DFT results

YAsO [Imm2], (100) surface, 3.9 Å film
functional: DFT-LDA
EA: 3.70 eV

BeHgZn3Te5(100) surface [Imm2], 6.4 Å film
functional: r2SCAN meta-GGA
EA: 3.71 eV

InGaNAs(11-20) surface [P3m1], 3.8 Å film
functional: WC
EA: 3.40 eV

yttrium iodide [R-3], two-dimensional crystal, 1 layer
functional: DFT-LDA
EA: 3.81 eV

cadmium stannate(010) surface [Pbam], 9.9 Å film
functional: HSE06 hybrid DFT
EA: 4.52 eV

ordered W0.5Mo0.5SeTe [C2/m], two-dimensional crystal, 1 layer
functional: DFT-LDA
remark: doubtful
EA: 4.27 eV

CsScGeBr6(11-20) surface [P312], 3.5 Å film
functional: HSE06 hybrid DFT
EA: 3.27 eV

tetragonal rutile tin dioxide(101) surface, 13.3 Å film
functional: r2SCAN meta-GGA
EA: 6.20 eV
lab value: SnO2 (rutile, P42/mnm): electron affinity 4.5 eV (approximate, from conduction band minimum versus vacuum)